At the r2SCAN meta-GGA level, ScZrSn (P4/nmm, tetragonal) shows a bulk modulus of 84 GPa. At the r2SCAN meta-GGA level, DyCo3Si2 (P6/mmm, hexagonal) shows a bulk modulus of 185 GPa. According to r2SCAN meta-GGA, ZrCoSn (P-62m) has a bulk modulus of 141 GPa. At the r2SCAN meta-GGA level, LaAg4Si2 (Cmmm) shows a bulk modulus of 97 GPa. According to r2SCAN meta-GGA, LaPtAg (Cmcm, orthorhombic) has a bulk modulus of 81 GPa. According to r²SCAN+U, MnNbCl6 (R-3) has a bulk modulus of 27 GPa. According to r2SCAN meta-GGA, MnFe5Ge3 (P-31m) has a bulk modulus of 122 GPa. According to r²SCAN+U, CaFe3O5 (Cmcm, orthorhombic) has a bulk modulus of 170 GPa.